Relaxed structures from a DFT study of the gas-phase protolysis W(CH3O)Br4 + CH3OH → W(CH3O)2Br3 + HBr

They can include metastable forms and fragments. Learned potentials proposed many of the starting structures.

The reactants' complex (4 Br, 2 C, 7 H, 2 O and 1 W atoms, doublet), relaxed in ωB97X-D3(BJ):
16
pbc="F F F"
W -0.003 0.303 -0.521
Br 0.87 2.388 0.436
Br 1.32 0.727 -2.547
Br -0.962 -0.301 1.7
Br -0.261 -2.079 -1.248
C -3.007 0.59 -1.105
H -3.221 -0.314 -1.694
H -3.326 0.45 -0.06
H -3.485 1.472 -1.552
O -1.606 0.79 -1.105
C 2.395 -0.506 1.622
H 2.356 0.55 1.908
H 1.794 -1.106 2.319
H 3.436 -0.855 1.585
O 1.841 -0.596 0.291
H 1.86 -1.511 -0.03
